The reaction O(surface) + 2 HF(g) → 2 F(surface) + H2O(g) on initially bare α-Al2O3(0001), after replacing 2.9 O per nm² by 2 F each (1.37 nm² cell) was studied in RPBE//r2SCAN+rVV10 (remark: not checked against measurements), where its average reaction energy from zero to this coverage equals -2.59 eV and its interval-averaged reaction energy (coverage from 0.7/nm² to the current coverage) equals -2.65 eV.